rVV10 gives trigonal Pt₃SSe₉Ta₂ in P3m1, No. 156 (remark: doubtful: it includes the strain energy of another functional's geometry) a formation energy of -0.47 eV/atom.